{"formula": "Ti4AlSn", "sg": "P-6m2, #187", "xc": "LAK", "formation energy [eV/atom]": -0.29}
{"formula": "Mn2NiGe", "sg": "P4/mmm, #123", "xc": "PET-OMat-S (machine-learned potential)", "formation energy [eV/atom]": -0.16}
{"formula": "NbPSe", "sg": "P4/nmm, #129", "xc": "DFT (LDA)", "formation energy [eV/atom]": -0.71}
{"formula": "CoAg2Ni6Cu6", "sg": "Fmm2, #42", "case": "at 4 GPa", "xc": "DFT (PBEsol)", "lattice constant a [Å]": 3.598, "lattice constant b [Å]": 10.80, "lattice constant c [Å]": 17.55, "density [g/cm³]": 9.819, "mean distance to the nearest neighbour [Å]": 2.443, "shortest distance from Ag to its first shell of neighbours [Å]": 2.511}
{"formula": "Ti6IrS2", "sg": "P-62m, #189", "xc": "hybrid DFT (HSE06)", "remark": "doubtful: it includes the strain energy of another functional's geometry", "formation energy [eV/atom]": -0.94}
{"formula": "Cu6Pb", "sg": "R-3m, #166", "xc": "DFT (PBEsol)", "formation energy [eV/atom]": 0.15}
{"formula": "ScGaH4F2", "sg": "I4/mmm, #139", "xc": "SevenNet-0 (machine-learned potential)", "remark": "without LO-TO splitting", "highest zone-center phonon [cm-1]": 2084}
{"formula": "NbMo8", "sg": "I4/mmm, #139", "case": "under biaxial strain of +0.5% in the (001) plane", "xc": "DFT (r2SCAN)", "density of states within about 0.2 eV of the Fermi level [states/eV per atom]": 0.529, "energy relative to the unstrained cell [meV/atom]": 1.325, "mean in-plane stress, positive in tension [GPa]": 2.577}
{"formula": "Sr3RuFe2O9", "sg": "P-3m1, #164", "xc": "DFT (PBEsol)", "formation energy [eV/atom]": -2.00}
{"formula": "SrPb2SnTe3S", "sg": "Pm, #6", "case": "+2% uniaxial deformation along [100]", "xc": "hybrid DFT (HSE06)", "electron effective mass [m_e]": 0.34}
{"formula": "Ir3Rh5", "sg": "P4/mmm, #123", "xc": "hybrid DFT (HSE06)", "computed band gap [eV]": 0.00}
{"formula": "La5Ag4Si", "sg": "P4/mmm, #123", "xc": "OFR2", "density of states within about 0.2 eV of the Fermi level [states/eV per atom]": 0.926}
{"formula": "SrMg2Ni", "sg": "Cmcm, #63", "xc": "DFT (PBEsol)", "volume [Å³/atom]": 23.3}
{"formula": "NpP", "sg": "Fm-3m", "xc": "DFT (PBEsol)", "mean Fermi velocity [10⁵ m/s]": 0.949, "spin polarisation near the Fermi level [%]": 85.86, "shear modulus (Hill average) [GPa]": 32.72, "Young's modulus (Hill average) [GPa]": 88.86, "elastic constant C11 [GPa]": 285.1, "elastic constant C12 [GPa]": 13.98}
{"formula": "CdBe3S3Se", "sg": "Pmm2", "xc": "hybrid DFT (HSE06)", "remark": "doubtful: it includes the strain energy of another functional's geometry", "formation energy [eV/atom]": -0.94}
{"formula": "B11 TiAg", "case": "+0.8% uniaxial deformation along [110]", "xc": "DFT (PBEsol)", "density of states within about 0.2 eV of the Fermi level [states/eV per atom]": 0.462, "energy relative to the unstrained cell [meV/atom]": 0.213, "uniaxial stress, positive in tension [GPa]": 0.570}
{"formula": "C4H5BrN2O", "sg": "P-1, #2", "case": "ε_biax = -3% in the (001) plane, all other strains zero", "xc": "r²SCANh", "computed band gap [eV]": 4.87}
{"formula": "Hg2SnSiAs4", "sg": "I-42m", "xc": "DFT (r2SCAN)", "volume [Å³/atom]": 26.3}
{"formula": "Ca2BiInS5", "sg": "Cmc2_1, #36", "xc": "DFT (PBEsol)", "volume [Å³/atom]": 22.7}
{"formula": "CrMn2Ir3", "sg": "Amm2, #38", "xc": "DFT (r2SCAN)", "remark": "doubtful: a missing or small moment may come from starting with too little spin, or none", "density of states within about 0.2 eV of the Fermi level [states/eV per atom]": 0.816}
{"formula": "K2Au2SeS5", "sg": "C2, #5", "xc": "TPSS", "remark": "doubtful: it includes the strain energy of another functional's geometry", "formation energy [eV/atom]": -0.40}
{"formula": "HfZrIr2Co2In2", "sg": "P-4m2, #115", "case": "under biaxial strain of -0.8% in the (001) plane", "xc": "hybrid DFT (HSE06)", "density of states within about 0.2 eV of the Fermi level [states/eV per atom]": 0.250, "spin polarisation near the Fermi level [%]": 86.61, "largest spin moment on one atom [μB]": 1.625}
{"formula": "TaMo6Cr", "sg": "Cm, #8", "xc": "MACE-MPA-0 (machine-learned potential)", "formation energy [eV/atom]": 0.00}
{"formula": "SrCo2O3", "sg": "Cmmm", "case": "+2.25% shear strain between [001] and [010]", "xc": "DFT (r2SCAN)", "mean distance to the nearest neighbour [Å]": 1.982, "shortest distance from Sr to its first shell of neighbours [Å]": 2.626, "longest distance from Sr to its first shell of neighbours [Å]": 2.681}
{"formula": "La4PtO8", "sg": "Cmmm, #65", "case": "at 1.5 GPa", "xc": "M06-HF", "computed band gap [eV]": 10.00}
{"formula": "full-Heusler MnCo2Sb", "xc": "DFT (r2SCAN)", "density of states within about 0.2 eV of the Fermi level [states/eV per atom]": 0.195, "mean Fermi velocity [10⁵ m/s]": 8.193, "spin polarisation near the Fermi level [%]": 99.81, "largest spin moment on one atom [μB]": 3.667, "orbital moment of the most magnetic element [μB]": 0.014}
{"formula": "PtNi2Cu2Al5", "sg": "P4mm", "xc": "hybrid DFT (HSE06)", "remark": "without LO-TO splitting", "highest zone-center phonon [cm-1]": 361}
{"formula": "InGa5P2Bi4", "sg": "P3m1", "xc": "MACE-MPA-0 (machine-learned potential)", "remark": "without LO-TO splitting", "highest zone-center phonon [cm-1]": 343}
{"formula": "Ni6PtGe4", "sg": "P3m1, #156", "xc": "PET-OMat-S (machine-learned potential)", "shear modulus (Hill average) [GPa]": 27.89, "Young's modulus (Hill average) [GPa]": 78.90, "elastic constant C11 [GPa]": 218.6, "elastic constant C12 [GPa]": 159.6, "elastic constant C13 [GPa]": 127.8, "elastic constant C33 [GPa]": 158.5}
{"formula": "LiBSe2", "sg": "I-42d", "case": "-0.5% uniaxial strain along [001]", "xc": "MS0", "computed band gap [eV]": 2.66}
{"formula": "In3AlP4", "sg": "R-3m, #166", "xc": "DFT (r2SCAN)", "volume [Å³/atom]": 19.6}
{"formula": "Fe2Mo", "sg": "P6_3/mmc, #194", "xc": "WC", "remark": "doubtful", "computed band gap [eV]": 0.00}